{"compound": "Ca3InN3", "space_group": "P63/m", "system": "(0001) surface, 12.5 Å film", "method": "LDA", "electron affinity [eV]": 3.67}
{"compound": "(112̄0) rhombohedral cadmium sulfide surface", "space_group": "R3m", "system": "t_film = 8.2 Å", "method": "HSE06", "electron affinity [eV]": 3.90, "expt.": "CdS (P63mc): electron affinity = 4.5 eV"}
{"compound": "(112̄0) rhombohedral Ag₂PbMnCl₆ surface", "space_group": "R3̄", "system": "t_film = 13.3 Å", "method": "r2SCAN", "electron affinity [eV]": 3.50}
{"compound": "Cd2Zn3Se5", "space_group": "R3m", "system": "(11-20) surface, 6.1 Å film", "method": "r2SCAN", "electron affinity [eV]": 3.78}
{"compound": "Zr2NiS4", "space_group": "Cm", "system": "(010) surface, 5.5 Å film", "method": "SG4", "electron affinity [eV]": 4.36}
{"compound": "(112̄0) rhombohedral ordered Mg₀.₂Cd₀.₈Te surface", "space_group": "R3m", "system": "t_film = 4.6 Å", "method": "r2SCAN", "electron affinity [eV]": 3.18}
{"compound": "(001) monoclinic BaLa₂SnO₆ surface", "space_group": "P2₁/c", "system": "t_film = 8.7 Å", "method": "HSE06", "electron affinity [eV]": 0.89}
{"compound": "(001) monoclinic copper(II) hexafluorozirconate surface", "space_group": "C2/m", "system": "t_film = 4.1 Å", "method": "r2SCAN+D3(BJ)-ATM", "electron affinity [eV]": 7.38}